r2SCAN ΔSCF run on amorphous In-Ga-Zn oxide (In:Ga:Zn = 1:3:2), O atom (of a hydroxyl; neighbours Ga at 1.92 Å (which has 5 O), In at 2.18 Å (5 O); H at 0.980 Å; 0.98 Å from the defect) at interstitial H (charge +1; as a hydroxyl; nearest metals Ga at 2.5 Å, In at 2.6 Å, Zn at 2.7 Å, Ga at 2.9 Å and Ga at 3.3 Å) (remark: a learned potential made the glass; without the cell's charged background, about 0.2 eV higher per unit of positive charge) finished: core-level O 1s binding-energy shift (relative to its element's mean in the defect-free film) = 1.25 eV
optB88-vdW//rev-vdW-DF2 run on reaction MoO(acac)2(OH)* + H* → MoO(acac)2* + H2O* on Mo(110), acac: acetylacetonate (remark: the same calculation in rev-vdW-DF2 missed its lab check; only an estimate, as no saddle converged) finished: activation barrier from the separately adsorbed reactants = 1.32 eV
rev-vdW-DF2//r2SCAN+rVV10 run on Si(100)-(2×1), with one H on each dimer atom, after replacing 1.7 H per nm² by Cl, removal of one surface atom as SiCl2(g), 1.18 nm² cell (remark: not checked against measurements; an upper bound) finished: removal energy (at the easiest site found, with any ligands taken from the surface) = 5.02 eV
transition-state theory on optB88-vdW//r2SCAN+rVV10 run on pristine Ru(0001), MoCl5 adsorbed on a full inhibitor layer of acetylacetone (enol) (bound by Hacac → C5H7O2* + ½ H2; 2.5 per nm²), 1.57 nm² cell, gas at 10 Pa (remark: not checked against measurements; it binds more strongly between the inhibitors; the adsorbed precursor is ionized, so this holds only at about one per cell; with estimated vibrations) finished: log10 of the equilibrium fractional coverage by the intact molecule, ignoring reactions (400 °C) = -0.6